First-principles data

We ran r2SCAN on tetragonal Rh2Nb2Ti3 (I4/mmm, tetragonal) and found that its spectral position of the reflectivity minimum is 460 nm and its reflectance at the dip is 51 %.
When tetragonal TlHg3Ba4 (I4/mmm, tetragonal) is calculated with r2SCAN, the spectral position of the reflectivity minimum is 390 nm and the reflectance at the dip is 49 %.
When monoclinic BiIn4Te2 (C2/m, monoclinic) is calculated with r²SCAN+rVV10, the spectral position of the reflectivity minimum is 550 nm and the reflectance at the dip is 46 %.
We ran r2SCAN on orthorhombic Sc4CS2 (Cmmm, orthorhombic) and found that its spectral position of the reflectivity minimum is 540 nm and its reflectance at the dip is 27 %.
When A15 Mo3Si (Pm-3n) is calculated with r2SCAN, the spectral position of the reflectivity minimum is 740 nm and the reflectance at the dip is 56 %.
When hexagonal La3Sr2Si7 (P-62m, hexagonal) is calculated with r2SCAN, the spectral position of the reflectivity minimum is 420 nm and the reflectance at the dip is 38 %.
When hexagonal Al3AuNb2 (P63/mmc, hexagonal) is calculated with r2SCAN, the spectral position of the reflectivity minimum is 390 nm and the reflectance at the dip is 45 %.
We ran r2SCAN on hexagonal In3CuCa3Ge2 (P-62m, hexagonal) and found that its spectral position of the reflectivity minimum is 700 nm and its reflectance at the dip is 52 %.
We ran r2SCAN on cubic Hf2NiS4 (Fd-3m, cubic) and found that its spectral position of the reflectivity minimum is 500 nm and its reflectance at the dip is 23 %.
We ran r2SCAN on tetragonal Rh4Ni2Sc2P (I4/mmm, tetragonal) and found that its spectral position of the reflectivity minimum is 420 nm and its reflectance at the dip is 47 %.
When cubic CoEuLaH6 (F-43m, cubic) is calculated with r2SCAN, the spectral position of the reflectivity minimum is 440 nm and the reflectance at the dip is 18 %.
We ran r2SCAN on orthorhombic MoZr3 (Imm2, orthorhombic) and found that its spectral position of the reflectivity minimum is 570 nm and its reflectance at the dip is 52 %.